Calculated properties

Task: estimate the r2SCAN result for hexagonal Ir₆Ga₃Sn₂B₂ [P-62m].
Answer: daylight through a 10 nm film 32 %, width of hyperbolic range 0.00 eV and mean interband ε2 from 800 to 2500 nm 33

Task: estimate the r2SCAN+rVV10 result for orthorhombic Y₃ScSb₄ [Cmmm].
Answer: bulk modulus 67 GPa

Q: What does r2SCAN give for orthorhombic YZrCu₆ [Pmm2]?
A: The interband ε2 (3 eV) is 11 and the interband ε2 (5 eV) is 8.1.

Task: estimate the r2SCAN result for cubic GdYbCd₂ [Fm-3m].
Answer: nearest neighbours (Gd–Cd) 3.25 Å and nearest neighbours (Yb–Cd) 3.25 Å